{"formula": "Cr2VWO8", "sg": "C2/m", "case": "transition: Curie", "xc": "r²SCAN+U fit to orders", "spin-wave stiffness by the fit to orders [meV Å²]": 40}